First-principles data

HSE06 hybrid DFT predicts that an O vacancy in amorphous InGaZnO4 (mean over 3 sites with 2 In + 1 Ga around the O site) (remark: a learned potential made the glass; probably too shallow; leaves out levels buried in the valence band; some of its traps are shallow in r2SCAN, and may ionise in a larger cell) has a position of the filled Kohn-Sham defect state relative to the CBM, q = 0 of -1.48 eV.
B2GP-PLYP-D3(BJ)//ωB97X-D3(BJ) predicts that the gas-phase ion-pair formation e⁻ + Ni(OH)(acac) → Ni(acac)⁺ + OH⁻ + e⁻ (acac: acetylacetonato) (remark: not checked against measurements) has a thermochemical reaction threshold ΔE(0 K) of 9.04 eV.
rev-vdW-DF2//r2SCAN+rVV10 gives the etch step (*Si)2(*SiH)Si(OH) + H2O(g) + NH3(g) → (*Si)(*SiH)Si(OH)2 + *SiH + NH3(g) (H2O breaking the Si-Si back bond, with NH3 as the proton's relay) on silicon (100) surface in the 2×1 reconstruction with one hydrogen atom at each end of every dimer (lateral cell size: 1.18 nm²) (remark: not checked against measurements) an energy of co-adsorption of both molecules prior to reaction (exothermic negative) of -1.04 eV, a relative energy of the separated products (separated reactants = 0) of -0.32 eV, an energy of reaction from infinitely separated reactants to surface-bound products prior to desorption of -0.86 eV and a desorption energy of the gas-phase product of 0.54 eV.
DFT-LDA predicts that Sc/F co-substituted polar orthorhombic HfO2, Sc at 3.12% of the cation sublattice and F at 1.56% of the anion sublattice (zero stress, single Hf31ScO63F SQS cell, homogeneous polarization switching with polar and spacer layers interchanged) (remark: not checked against measurements) has an energy of the switched state relative to the initial state, with the dopant sites unchanged of 17.2 meV per formula unit and a Ps = ΔP/2 along the c axis of 55.8 μC/cm2.
transition-state theory on optB88-vdW//r2SCAN+rVV10 predicts that bis(ethylcyclopentadienyl)ruthenium adsorbed on a full inhibitor layer of acetic acid (bound by AcOH → C2H3O2* + ½ H2; 7.6 per nm²), less one molecule per cell, on bare Ru(0001) (1.57 nm² cell, gas at 10 Pa) (remark: not checked against measurements; with estimated vibrations) has a log10(θ) at adsorption-desorption equilibrium for the intact molecule, 250 °C, reactions ignored of -7.4.
harmonic transition-state theory on r2SCAN+rVV10//rev-vdW-DF2 gives the surface reaction Ni(CH2CHCH2)2* + H* ⟶ Ni(CH2CHCH2)* + CH3CHCH2* on the Ni(111) slab (remark: the same calculation in rev-vdW-DF2 missed its lab check on barriers; the saddle is only one stage's, and another may be higher; DFT didn't follow the whole path) a lg(kf/s⁻¹) at 200 °C, site-normalised, unit coverages of 1.7, a lg(kf/s⁻¹) at 300 °C, site-normalised, unit coverages of 3.7, a lg(kf/s⁻¹) at 400 °C, site-normalised, unit coverages of 5.2 and a log₁₀(k_−1/s⁻¹), reverse step, per site with θ = 1 for each reacting adsorbate, T = 300 °C of 5.2.
HSE06 hybrid DFT gives tetragonal Pt2Si (cell and coordinates from the r²SCAN meta-GGA) a ballistic conductance per unit area across the (001) plane of 0.990 ×10¹⁵ S/m², a ballistic conductance per unit area across the (100) plane of 0.480 ×10¹⁵ S/m², a ballistic conductance per unit area across the (110) plane of 0.528 ×10¹⁵ S/m², a ballistic conductance per unit area across the (101) plane of 0.688 ×10¹⁵ S/m² and a ballistic conductance per unit area across the (111) plane of 0.618 ×10¹⁵ S/m².
RPBE//r2SCAN+rVV10 gives the reaction Hf* + F* + CH3OH(g) → Hf(OCH3)* + HF(g) at a top Hf atom (originally bonded to already come out onto the surface, 6.3 Å from its site, and has 6 F) on fluorinated monoclinic HfO2(-111), with 18.3 F per nm² (in a rebuilt form of the surface, 1.31 nm² cell) (remark: not checked against measurements; includes a rearrangement of the surface; the surface has many rebuilt forms, and lower ones may exist; the surface is metastable, as it has a lower form) a reaction energy of the ligand's uptake of 1.44 eV.